- NaAgPbF6 (P42nm): r²SCAN shifted to the HSE06 gap n∞ 1.66, optical dielectric constant 2.76, n(589 nm) 1.83, birefringence Δn at long wavelengths 0.046, birefringence at 589 nm 0.130, E_onset (direct absorption, α = 1/μm) 2.30 eV
- Na4BiInO6 (C2): r2SCAN main component Vzz of the EFG tensor at Bi 5.12 ×10²¹ V/m², asymmetry parameter η of the Bi EFG tensor 0.85, magnitude of e²qQ/h at the Bi site 52.2 MHz, highest Bi NQR frequency 8.17 MHz, main component Vzz of the EFG tensor at In 4.09 ×10²¹ V/m², asymmetry parameter η of the In EFG tensor 0.01